Computed values

Q: What does r2SCAN give for intermetallic MnPd₃Al₂ [#123]?
A: The elastic stiffness C11 is 179 GPa, the elastic stiffness C12 is 141 GPa, the elastic stiffness C13 is 134 GPa, the elastic stiffness C33 is 202 GPa, the elastic stiffness C44 is 93.3 GPa and the elastic stiffness C66 is 79.5 GPa.

Task: estimate the r2SCAN result for the zirconium aluminum antimonide Zr₅Al₂Sb [#140].
Answer: ⟨q_Bader⟩(Zr) 0.87 e, ⟨q_Bader⟩(Al) -1.24 e and ⟨q_Bader⟩(Sb) -1.83 e

Q: What does HSE06 give for Pu₂ICl₃ [#12]?
A: The computed Eg (direct) is 0.79 eV.

Task: estimate the r2SCAN result for intermetallic RhPt₃ [#221].
Answer: electric field gradient Vzz at Rh 0.00 ×10²¹ V/m²

Q: What does r2SCAN+U give for the lithium actinium manganese oxide LiAc₃Mn₂O₉ [#164]?
A: The magnetization M is 0.00 μB per atom.

Task: estimate the r2SCAN shifted to the HSE06 gap result for CaMg₃GeN₄ [#88].
Answer: static refractive index n(0) 2.15, electronic dielectric constant 4.64, optical constant n at 589 nm 2.24, long-wavelength birefringence 0.052, Δn(589 nm) 0.066 and Abbe number 19

Q: What does r2SCAN give for intermetallic Ca₂PdAu₃Al₄ [#115]?
A: The average Bader volume per Ca atom is 14.2 Å3, the average Bader volume per Pd atom is 26.3 Å3, the average Bader volume per Au atom is 35.3 Å3 and the average Bader volume per Al atom is 9.3 Å3.

Task: estimate the r2SCAN+rVV10 result for AuTeSe [#156].
Answer: computed band gap with SOC 0.00 eV

Q: What does r2SCAN give for Mg2Pd2Zn [Immm]?
A: The ⟨q_Bader⟩(Mg) is 1.56 e, the ⟨q_Bader⟩(Pd) is -1.58 e and the ⟨q_Bader⟩(Zn) is 0.05 e.

Task: estimate the r2SCAN result for intermetallic TiAg₃Au₁₂ [#123].
Answer: volume per atom 17.4 Å³/atom

Task: estimate the r2SCAN result for the palladium aluminum telluride Pd₆AlTe [#123].
Answer: Pd 4d contribution to N(EF) in states per eV per Pd atom 0.39, Al 3p contribution to N(EF) in states per eV per Al atom 0.082, Te 5s contribution to N(EF) in states per eV per Te atom 0.046 and Te 5p contribution to N(EF) in states per eV per Te atom 0.85

Task: estimate the r2SCAN+rVV10 result for NaLi₂AsSe₄ [#121].
Answer: As–Se nearest-neighbor distance 2.33 Å, Li–Se nearest-neighbor distance 2.54 Å and Na–Se nearest-neighbor distance 3.09 Å

Task: estimate the r2SCAN+U result for Li2VO(SO4)2 [I4cm].
Answer: average spin moment per V atom including induced moments 1 Bohr magnetons

Task: estimate the r2SCAN+rVV10 result for C₁₃H₁₃NO₂ [#9].
Answer: C–H nearest-neighbor distance 1.08 Å, C–O nearest-neighbor distance 1.23 Å, C–N nearest-neighbor distance 1.36 Å and shortest C–C bond length 1.39 Å

Task: estimate the r2SCAN+rVV10 result for TlAgHfSe2S [P21/m].
Answer: electric field gradient Vzz at Tl -3.24 ×10²¹ V/m², Tl-site field-gradient asymmetry parameter 0.04, electric field gradient Vzz at Ag -1.79 ×10²¹ V/m², Ag-site field-gradient asymmetry parameter 0.61, electric field gradient Vzz at Hf -8.86 ×10²¹ V/m² and Hf-site field-gradient asymmetry parameter 0.77

Q: What does r2SCAN give for intermetallic BaCuZnGa [#160]?
A: The enthalpy of formation is -0.28 eV atom⁻¹.